Simulation summary

GFN1-xTB (tight binding) gives zincblende AlP (strained +1.2% in shear between [110] and [001]) a strain energy per atom of 0.465 meV/atom and a stress in shear of 0.578 GPa.
GGA-PBE predicts that griceite (LiF) (uniaxially strained by +3% along [001]) has a strain energy per atom of 1.743 meV/atom and a tension-positive uniaxial stress of 2.101 GPa.
PET-OMAD-S (machine-learned potential) gives rock-salt TiC (space group Fm-3m) (-0.8% biaxial strain in the (110) plane) a strain energy per atom of 2.028 meV/atom and an average of the two in-plane principal stresses (tension taken as positive) of -4.131 GPa.
PET-OMat-S (machine-learned potential) gives fcc Pt (uniaxially strained by -2.4% along [110]) a strain energy per atom of 5.070 meV/atom and a tension-positive uniaxial stress of -4.566 GPa.
PET-OMat-S (machine-learned potential) predicts that B2 CoAl (space group Pm-3m) (-0.8% biaxial strain in the (001) plane) has a strain energy per atom of 1.159 meV/atom and an average of the two in-plane principal stresses (tension taken as positive) of -1.972 GPa.
GGA-PBEsol predicts that argutite (GeO₂) (+1% equibiaxial strain in (001), other strain components zero) has a strain energy per atom of 2.366 meV/atom and an average of the two in-plane principal stresses (tension taken as positive) of 4.281 GPa.
r²SCAN gives Na₂HgO₂ (space group I4/mmm, #139) (-1.5% equibiaxial strain in (001)) a strain energy per atom of 2.531 meV/atom and an average of the two in-plane principal stresses (tension taken as positive) of -1.754 GPa.
GFN1-xTB (tight binding) predicts that zinc-blende GaP (space group F-43m) (-2.25% biaxial strain in the (001) plane) has a strain energy per atom of 8.005 meV/atom and an average of the two in-plane principal stresses (tension taken as positive) of -2.615 GPa.
PW91 predicts that KYS2 (space group R-3m) (+1.5% biaxial strain in the (0001) plane) has a strain energy per atom of 3.496 meV/atom and an average of the two in-plane principal stresses (tension taken as positive) of 1.460 GPa.
MACE-MPA-0 (machine-learned potential) predicts that ScAl₂N₃ (space group P3m1, #156) (uniaxially strained by +1% along [0001]) has a strain energy per atom of 0.905 meV/atom and a tension-positive uniaxial stress of 2.418 GPa.
SCAN predicts that Na2Te (space group Fm-3m) (-0.8% uniaxial strain along [110]) has a strain energy per atom of 0.317 meV/atom and a tension-positive uniaxial stress of -0.396 GPa.
PET-MAD-S 1.6 (machine-learned potential) gives NaCl-type BaSe (uniaxially strained by -0.5% along [110]) a strain energy per atom of 0.137 meV/atom and a tension-positive uniaxial stress of -0.256 GPa.
r²SCAN gives cubic BAs (uniaxially strained by -1.5% along [110]) a strain energy per atom of 3.241 meV/atom and a tension-positive uniaxial stress of -5.038 GPa.
PET-MAD-S 1.6 (machine-learned potential) predicts that fluorite-type AuIn₂ (+2% axial strain along [110] at fixed cross-section) has a strain energy per atom of 2.299 meV/atom and a tension-positive uniaxial stress of 1.543 GPa.
PET-OMAD-S (machine-learned potential) predicts that B1 ZrN (uniaxially strained by +1% along [110]) has a strain energy per atom of 1.030 meV/atom and a tension-positive uniaxial stress of 2.803 GPa.
PET-MAD-S 1.6 (machine-learned potential) gives MgGeN₂ (space group P3m1, #156) (-0.8% equibiaxial strain in (0001)) a strain energy per atom of 1.609 meV/atom and an average of the two in-plane principal stresses (tension taken as positive) of -2.748 GPa.
PET-MAD-S 1.6 (machine-learned potential) predicts that zincblende GaSb (uniaxially strained by -3% along [001]) has a strain energy per atom of 3.887 meV/atom and a tension-positive uniaxial stress of -1.468 GPa.
TPSS gives wurtzite AlN (uniaxially strained by +1.5% along [112̄0]) a strain energy per atom of 2.259 meV/atom and a tension-positive uniaxial stress of 4.642 GPa.
TPSS gives cubic BP (uniaxially strained by +1% along [111]) a strain energy per atom of 1.422 meV/atom and a tension-positive uniaxial stress of 3.961 GPa.
r2SCAN+rVV10 gives B₂NAs (space group P4̄m2, #115) (+2% equibiaxial strain in (001), other strain components zero) a strain energy per atom of 11.07 meV/atom and an average of the two in-plane principal stresses (tension taken as positive) of 9.210 GPa.
PET-OMat-S (machine-learned potential) gives zincblende ZnO (+2% equibiaxial strain in (111)) a strain energy per atom of 7.149 meV/atom and an average of the two in-plane principal stresses (tension taken as positive) of 4.541 GPa.
PW91 gives galena (PbS) (space group Fm-3m) (+3% biaxial strain in the (111) plane, other dimensions held) a strain energy per atom of 16.78 meV/atom and an average of the two in-plane principal stresses (tension taken as positive) of 3.199 GPa.
GGA-PBEsol predicts that Cu2O (space group Pn-3m) (+0.5% uniaxial strain along [001]) has a strain energy per atom of 0.037 meV/atom and a tension-positive uniaxial stress of 0.118 GPa.
TPSS gives MgBe₂N₂ (space group P3̄m1, #164) (uniaxially strained by +1% along [0001]) a strain energy per atom of 0.869 meV/atom and a tension-positive uniaxial stress of 3.744 GPa.
CHGNet 0.3.0 (machine-learned potential) gives alpha-GeTe (space group R3m, #160) (+3% equibiaxial strain in (112̄0)) (remark: doubtful) a strain energy per atom of 2.929 meV/atom and an average of the two in-plane principal stresses (tension taken as positive) of 0.583 GPa.
PET-MAD-S 1.6 (machine-learned potential) predicts that marcasite-type RuAs2 (space group Pnnm) (+1% biaxial strain in the (001) plane) has a strain energy per atom of 3.951 meV/atom and an average of the two in-plane principal stresses (tension taken as positive) of 3.653 GPa.
PBE+D3 gives InGaN2 (space group R-3m) (-1% biaxial strain in the (0001) plane) a strain energy per atom of 3.218 meV/atom and an average of the two in-plane principal stresses (tension taken as positive) of -4.534 GPa.
rSCAN gives zincblende GaAs (space group F4̄3m, #216) (uniaxially strained by +1.2% along [110]) a strain energy per atom of 1.221 meV/atom and a tension-positive uniaxial stress of 1.429 GPa.
GGA-PBE gives ZnTe (space group F4̄3m, #216) (uniaxially strained by +3% along [111]) a strain energy per atom of 5.524 meV/atom and a tension-positive uniaxial stress of 2.164 GPa.
DFT-LDA predicts that ordered Mg₀.₅Zn₀.₅O (space group P3m1, #156) (+1.5% equibiaxial strain in (0001)) has a strain energy per atom of 3.177 meV/atom and an average of the two in-plane principal stresses (tension taken as positive) of 2.583 GPa.
SevenNet-0 (machine-learned potential) gives CsAu (space group Pm3̄m, #221) (-1.2% equibiaxial strain in (110)) a strain energy per atom of 0.774 meV/atom and an average of the two in-plane principal stresses (tension taken as positive) of -0.256 GPa.
r²SCAN predicts that BN (space group F-43m) (+1.2% uniaxial strain along [001]) has a strain energy per atom of 1.888 meV/atom and a tension-positive uniaxial stress of 9.101 GPa.